First-principles data

[LDA] titanium-doped HfO₂ in the polar Pca2_1 phase, Ti on 12.5% of cation sites, film orientation (001), +2% biaxial strain, Hf₂₈Ti₄O₆₄ simulation cell, one quasi-random structure (remark: not checked against measurements): ⟨ε^S⟩, static relative permittivity = 28.5, static dielectric constant normal to the film at fixed strain = 29.1, average ion-clamped dielectric constant ε∞ = 5.44, static dielectric constant along the long a axis at fixed strain = 23.2, strain-clamped static dielectric constant εbb = 33.3, ε33^S (static, polar axis c) = 29.1
[LDA] m-phase HfO₂ (P21/c) with a titanium content of 18.8% of all cations, unstressed, disorder represented by a single Hf₂₆Ti₆O₆₄ quasirandom cell: ⟨ε^S⟩, static relative permittivity = 20.2, lowest principal static dielectric constant at constant strain = 15.9, intermediate principal component of the static permittivity tensor (clamped) = 21.2, largest principal static dielectric constant at fixed strain = 23.6
[PBEsol] polar orthorhombic (Pca21) HfO2 with Be on 3.12% of the cation sites and compensating vacancies on 1.56% of the O sites, (001) film at 0% biaxial strain, one quasi-random Hf31BeO63 cell (remark: not checked against measurements): ⟨ε^S⟩, static relative permittivity = 22.4, static dielectric constant normal to the film at fixed strain = 23.1, average ion-clamped dielectric constant ε∞ = 5.05, static dielectric constant along the long a axis at fixed strain = 19.7, strain-clamped static dielectric constant εbb = 24.5, ε33^S (static, polar axis c) = 23.1
[r2SCAN+rVV10 with PBEsol's Born charges and ε∞] coherent periodic TiO₂/SiO₂ multilayer in the anatase structure with (001)-oriented layers, 2 and 2 cation planes in turn, stress-free, space group P21/m, the ideal anatase cell's axes a ≤ b, single domain at 0 K and fixed strain (remark: this method missed its lab check): average static permittivity ⟨εs⟩ = 14.2, static permittivity ε⊥ perpendicular to the layers = 10.6, static dielectric constant ε0 in the a direction = 16.6, static dielectric constant along b = 15.4, total (ionic + electronic) dielectric constant in the c direction = 10.7
[LDA] polar orthorhombic (Pca21) Hf0.5Zr0.5O2 with Ga on 12.5% of the cation sites and compensating vacancies on 3.12% of the O sites, (001) film at 0% biaxial strain, one quasi-random Hf14Zr14Ga4O62 cell (remark: not checked against measurements): ⟨ε^S⟩, static relative permittivity = 25.1, static dielectric constant normal to the film at fixed strain = 30.2, average ion-clamped dielectric constant ε∞ = 5.15, static dielectric constant along the long a axis at fixed strain = 20.0, strain-clamped static dielectric constant εbb = 25.2, ε33^S (static, polar axis c) = 30.2
[PBEsol] P42/nmc tetragonal modification of HfO₂, polar-phase (011) in-plane lattice, ε∥ = -1%, this phase in its lowest-energy epitaxial orientation (remark: the same calculation in r2SCAN+rVV10 missed its lab check; the tetragonal cell is distorted, and is tetragonal only on average): ⟨ε^S⟩, static relative permittivity = 26.1, zero-frequency out-of-plane permittivity, strain-clamped, with in-plane fourfold axis = 26.5, lowest principal static dielectric constant at constant strain = 19.2, intermediate principal component of the static permittivity tensor (clamped) = 26.5, largest principal static dielectric constant at fixed strain = 32.7
[PBEsol] HfO₂:Bi (6.25 cat%) in the monoclinic P21/c phase with compensating V_O on 1.56% of sites, unstressed, disorder represented by a single Hf₃₀Bi₂O₆₃ quasirandom cell: ⟨ε^S⟩, static relative permittivity = 19.1, lowest principal static dielectric constant at constant strain = 15.9, intermediate principal component of the static permittivity tensor (clamped) = 20.0, largest principal static dielectric constant at fixed strain = 21.3
[r2SCAN+rVV10] polar orthorhombic (Pca21) HfO2 with Sr on 3.12% of the cation sites and compensating vacancies on 1.56% of the O sites, (111) film at +2% biaxial strain, one quasi-random Hf31SrO63 cell (remark: not checked against measurements): ⟨ε^S⟩, static relative permittivity = 23.3, static dielectric constant normal to the film at fixed strain = 21.8, average ion-clamped dielectric constant ε∞ = 4.67, static dielectric constant along the long a axis at fixed strain = 20.3, strain-clamped static dielectric constant εbb = 24.7, ε33^S (static, polar axis c) = 24.9
[LDA] (In, Ta) co-doped monoclinic ZrO₂ (P21/c) with 3.12% In and 3.12% Ta on the cation sites, unstressed, disorder represented by a single Zr₃₀InTaO₆₄ quasirandom cell: ⟨ε^S⟩, static relative permittivity = 19.7, lowest principal static dielectric constant at constant strain = 16.0, intermediate principal component of the static permittivity tensor (clamped) = 20.5, largest principal static dielectric constant at fixed strain = 22.4
[r2SCAN] monoclinic (P21/c) HfO2 with Al on 6.25% of the cation sites and compensating vacancies on 1.56% of the O sites, with the dopants filling adjacent cation planes in turn, normal to the polar phase's b axis, stress-free, Hf30Al2O63 cell: ⟨ε^S⟩, static relative permittivity = 17.6, lowest principal static dielectric constant at constant strain = 15.1, intermediate principal component of the static permittivity tensor (clamped) = 18.0, largest principal static dielectric constant at fixed strain = 19.7
[PBEsol] Y,Ce-codoped t-ZrO₂ (P42/nmc) with 6.25% Y and 3.12% Ce on the cation sublattice and 1.56% of O sites vacant for charge compensation, unstressed, disorder represented by a single Zr₂₉Y₂CeO₆₃ quasirandom cell (remark: the same calculation in r2SCAN+rVV10 missed its lab check): ⟨ε^S⟩, static relative permittivity = 42.1, lowest principal static dielectric constant at constant strain = 24.3, intermediate principal component of the static permittivity tensor (clamped) = 46.9, largest principal static dielectric constant at fixed strain = 55.0
[PBEsol] Cd-doped tetragonal (P42/nmc) Hf₀.₅Zr₀.₅O₂ with Cd on 6.25% of cation sites and compensating vacancies on 3.12% of O sites, unstressed, disorder represented by a single Hf₁₅Zr₁₅Cd₂O₆₂ quasirandom cell (remark: the same calculation in r2SCAN+rVV10 missed its lab check; the tetragonal cell is distorted, and is tetragonal only on average): ⟨ε^S⟩, static relative permittivity = 32.3, lowest principal static dielectric constant at constant strain = 25.9, intermediate principal component of the static permittivity tensor (clamped) = 32.0, largest principal static dielectric constant at fixed strain = 38.9
[r2SCAN+rVV10] nitrogen-doped t-Hf₀.₅Zr₀.₅O₂ (P42/nmc), anion-site dopant fraction 3.12%, compensating oxygen-vacancy fraction 1.56% of O sites, epitaxial constraint: polar phase (001), biaxial strain 0%, orientation of lowest energy for this phase, 1 SQS, Hf₁₆Zr₁₆O₆₁N₂ (remark: this method missed its lab check; the tetragonal cell is distorted, and is tetragonal only on average; linear only in small fields): ⟨ε^S⟩, static relative permittivity = 47.7, zero-frequency out-of-plane permittivity, strain-clamped, with in-plane fourfold axis = 76.8, lowest principal static dielectric constant at constant strain = 19.4, intermediate principal component of the static permittivity tensor (clamped) = 46.4, largest principal static dielectric constant at fixed strain = 77.2
[PBEsol] tetragonal (P42/nmc) HfO2 with La on 6.25% of the cation sites, Y on 6.25% of the cation sites and compensating vacancies on 3.12% of the O sites, stress-free, one quasi-random Hf28La2Y2O62 cell (remark: the same calculation in r2SCAN+rVV10 missed its lab check; the tetragonal cell is distorted, and is tetragonal only on average): ⟨ε^S⟩, static relative permittivity = 35.0, lowest principal static dielectric constant at constant strain = 23.4, intermediate principal component of the static permittivity tensor (clamped) = 36.6, largest principal static dielectric constant at fixed strain = 45.0
[r2SCAN] Al,Gd-codoped t-HfO₂ (P42/nmc) with 3.12% Al and 3.12% Gd on the cation sublattice and 1.56% of O sites vacant for charge compensation, unstressed, disorder represented by a single Hf₃₀AlGdO₆₃ quasirandom cell (remark: the same calculation in r2SCAN+rVV10 missed its lab check; the tetragonal cell is distorted, and is tetragonal only on average; linear only in small fields): ⟨ε^S⟩, static relative permittivity = 30.3, lowest principal static dielectric constant at constant strain = 19.0, intermediate principal component of the static permittivity tensor (clamped) = 34.6, largest principal static dielectric constant at fixed strain = 37.4
[PBEsol] TiO₂ (anatase), (001) film strained 50% of the way to the lattice of CaRuO3, space group I41/amd, the ideal anatase cell's axes a ≤ b, single domain at 0 K and fixed strain (remark: the same calculation in r2SCAN+rVV10 missed its lab check): average static permittivity ⟨εs⟩ = 58.1, static dielectric constant perpendicular to the film = 29.4, static dielectric constant ε0 in the a direction = 72.5, static dielectric constant along b = 72.5, total (ionic + electronic) dielectric constant in the c direction = 29.4
[PBEsol] Ruddlesden-Popper Sr3Ti2O7 with 2 La for Sr and 2 Al for Ti in 2 formula units, lowest arrangement found, stress-free, space group P21/m, the ideal Ruddlesden-Popper cell's axes a ≤ b, single domain at 0 K and fixed strain (remark: the same calculation in r2SCAN+rVV10 missed its lab check; its symmetry isn't settled): average static permittivity ⟨εs⟩ = 30.2, static dielectric constant ε0 in the a direction = 35.3, static dielectric constant along b = 35.3, total (ionic + electronic) dielectric constant in the c direction = 19.9
[r2SCAN+rVV10 with PBEsol's Born charges and ε∞] perovskite SrHfO₃ with 1 Hf replaced by Y and 1 O by F in a supercell of 8 formula units, stress-free P1 cell, most stable ordering found, pseudocubic frame with a ≤ b ≤ c, single-domain state at 0 K, strain held fixed (remark: this method missed its lab check): average static permittivity ⟨εs⟩ = 26.7, static dielectric constant ε0 in the a direction = 29.0, static dielectric constant along b = 25.3, total (ionic + electronic) dielectric constant in the c direction = 25.7
[PBEsol] rock-salt MgO with 2 Be for Mg in 16 formula units, one quasi-random cell, (001) film at -2% biaxial strain, space group P1, pseudocubic axes a ≤ b, single domain at 0 K and fixed strain (remark: the same calculation in r2SCAN+rVV10 missed its lab check; r2SCAN+rVV10 misses the rise in permittivity seen in real (Be,Mg)O films): average static permittivity ⟨εs⟩ = 10.5, static dielectric constant perpendicular to the film = 12.1, static dielectric constant ε0 in the a direction = 9.15, static dielectric constant along b = 10.4, total (ionic + electronic) dielectric constant in the c direction = 12.1
[r2SCAN+rVV10] In-doped tetragonal (P42/nmc) HfO₂ with In on 12.5% of cation sites and compensating vacancies on 3.12% of O sites, unstressed, disorder represented by a single Hf₂₈In₄O₆₂ quasirandom cell (remark: this method missed its lab check; the tetragonal cell is distorted, and is tetragonal only on average; the cell is held, and may deform if free): ⟨ε^S⟩, static relative permittivity = 36.6, lowest principal static dielectric constant at constant strain = 22.0, intermediate principal component of the static permittivity tensor (clamped) = 33.3, largest principal static dielectric constant at fixed strain = 54.5
[PBEsol] HfO₂:Gd (6.25 cat%) in the monoclinic P21/c phase with compensating V_O on 1.56% of sites, epitaxial constraint: polar phase (111), biaxial strain +2%, orientation of lowest energy for this phase, 1 SQS, Hf₃₀Gd₂O₆₃ (remark: not checked against measurements): ⟨ε^S⟩, static relative permittivity = 19.0, clamped static out-of-plane κ for a long axis about 55° and a 2-fold axis about 55° to the film normal, the normal lying in the obtuse angle = 19.6, average ion-clamped dielectric constant ε∞ = 5.04, lowest principal static dielectric constant at constant strain = 15.9, intermediate principal component of the static permittivity tensor (clamped) = 20.3, largest principal static dielectric constant at fixed strain = 20.7
[r2SCAN+rVV10] Sc-doped polar orthorhombic HfO₂ (Pca2₁) with Sc on 6.25% of cation sites and charge-compensating vacancies on 1.56% of O sites, film orientation (001), +1% biaxial strain, Hf₃₀Sc₂O₆₃ simulation cell, one quasi-random structure (remark: not checked against measurements): ⟨ε^S⟩, static relative permittivity = 21.7, static dielectric constant normal to the film at fixed strain = 22.4, average ion-clamped dielectric constant ε∞ = 4.69, static dielectric constant along the long a axis at fixed strain = 19.3, strain-clamped static dielectric constant εbb = 23.6, ε33^S (static, polar axis c) = 22.4
[r2SCAN+rVV10 with PBEsol's Born charges and ε∞] Sr₄Ti₃O₁₀ member of the Ruddlesden-Popper homologous series, (001) film clamped to the lattice of SrRuO3, space group I4/mmm, the ideal Ruddlesden-Popper cell's axes a ≤ b, single domain at 0 K and fixed strain (remark: this method missed its lab check; functionals disagree on whether it's polar): average static permittivity ⟨εs⟩ = 560, static dielectric constant perpendicular to the film = 36.1, static dielectric constant ε0 in the a direction = 820, static dielectric constant along b = 820, total (ionic + electronic) dielectric constant in the c direction = 36.1
[r2SCAN+rVV10] P42/nmc tetragonal modification of ZrO₂, polar-phase (001) in-plane lattice, ε∥ = +1%, this phase in its lowest-energy epitaxial orientation (remark: this method missed its lab check): ⟨ε^S⟩, static relative permittivity = 62.9, zero-frequency out-of-plane permittivity, strain-clamped, with in-plane fourfold axis = 82.4, lowest principal static dielectric constant at constant strain = 17.5, intermediate principal component of the static permittivity tensor (clamped) = 82.4, largest principal static dielectric constant at fixed strain = 88.9
[r2SCAN] (Y, Ta) co-doped monoclinic Hf₀.₅Zr₀.₅O₂ (P21/c) with 12.5% Y and 12.5% Ta on the cation sites, unstressed, disorder represented by a single Hf₁₂Zr₁₂Y₄Ta₄O₆₄ quasirandom cell: ⟨ε^S⟩, static relative permittivity = 19.7, lowest principal static dielectric constant at constant strain = 16.0, intermediate principal component of the static permittivity tensor (clamped) = 20.6, largest principal static dielectric constant at fixed strain = 22.6
[PBEsol] anatase TiO2 with 2 Hf for Ti in 8 formula units, one quasi-random cell, stress-free, space group P-1, the ideal anatase cell's axes a ≤ b, single domain at 0 K and fixed strain (remark: the same calculation in r2SCAN+rVV10 missed its lab check; functionals give different space groups): average static permittivity ⟨εs⟩ = 65.0, static dielectric constant ε0 in the a direction = 117, static dielectric constant along b = 53.9, total (ionic + electronic) dielectric constant in the c direction = 24.3
[r2SCAN+rVV10] monoclinic (P21/c) ZrO2 with Y on 6.25% of the cation sites, Ti on 3.12% of the cation sites and compensating vacancies on 1.56% of the O sites, stress-free, one quasi-random Zr29Y2TiO63 cell: ⟨ε^S⟩, static relative permittivity = 19.7, lowest principal static dielectric constant at constant strain = 16.8, intermediate principal component of the static permittivity tensor (clamped) = 20.3, largest principal static dielectric constant at fixed strain = 22.0
[PBEsol] Zr:HfO₂ (monoclinic P21/c, 50% cation substitution, adjacent cation planes ⊥ polar-phase a axis filled in sequence), Hf₁₆Zr₁₆O₆₄ supercell, zero stress: ⟨ε^S⟩, static relative permittivity = 19.4, lowest principal static dielectric constant at constant strain = 15.9, intermediate principal component of the static permittivity tensor (clamped) = 20.1, largest principal static dielectric constant at fixed strain = 22.2
[PBEsol] ZrO₂:Zn (6.25 cat%) in the monoclinic P21/c phase with compensating V_O on 3.12% of sites, unstressed, disorder represented by a single Zr₃₀Zn₂O₆₂ quasirandom cell: ⟨ε^S⟩, static relative permittivity = 20.1, lowest principal static dielectric constant at constant strain = 16.9, intermediate principal component of the static permittivity tensor (clamped) = 21.1, largest principal static dielectric constant at fixed strain = 22.3
[PBEsol] m-ZrO₂ (space group P21/c) with substitutional Y at 6.25% and Si at 3.12% of cation sites plus charge-compensating vacancies at 1.56% of O sites, unstressed, disorder represented by a single Zr₂₉Y₂SiO₆₃ quasirandom cell: ⟨ε^S⟩, static relative permittivity = 20.1, lowest principal static dielectric constant at constant strain = 17.3, intermediate principal component of the static permittivity tensor (clamped) = 20.2, largest principal static dielectric constant at fixed strain = 22.9
[PBEsol] m-HfO₂ (space group P21/c) with substitutional Y at 6.25% and Ti at 3.12% of cation sites plus charge-compensating vacancies at 1.56% of O sites, unstressed, disorder represented by a single Hf₂₉Y₂TiO₆₃ quasirandom cell: ⟨ε^S⟩, static relative permittivity = 18.3, lowest principal static dielectric constant at constant strain = 15.7, intermediate principal component of the static permittivity tensor (clamped) = 18.7, largest principal static dielectric constant at fixed strain = 20.6
[r2SCAN+rVV10] polar orthorhombic (Pca21) HfO₂ with La on 6.25% of the cation sites and Nb on 6.25% of the cation sites, unstressed, disorder represented by a single Hf₂₈La₂Nb₂O₆₄ quasirandom cell: ⟨ε^S⟩, static relative permittivity = 23.4, static dielectric constant along the long a axis at fixed strain = 20.6, strain-clamped static dielectric constant εbb = 25.6, ε33^S (static, polar axis c) = 24.0